ZrMoSi in No. 62 / LDA / mean density of states in a window of roughly ±0.4 eV centred on E_F: 0.491 states/eV per atom
SrMgSF₂ in No. 99 / PET-MAD-S 1.6 (machine-learned potential) / polycrystalline shear modulus in the Voigt-Reuss-Hill approximation: 30.14 GPa / polycrystalline Young's modulus (Hill): 77.88 GPa / elastic stiffness c11: 137.2 GPa / elastic stiffness c12: 46.51 GPa / elastic stiffness c13: 52.46 GPa / elastic stiffness c33: 54.76 GPa